First-principles data

Task: estimate the PBEsol (partly with r²SCAN force constants) + T-matrix result for W on C's site in 3C-SiC (space group F-43m) (charge +4, W relaxed off the site, like an interstitial beside a vacancy) (remark: not checked against measurements; the defect's scattering is probably a little low; a weak resonance can come from the cell's size).
Answer: frequency of resonant phonon scattering 2.6 THz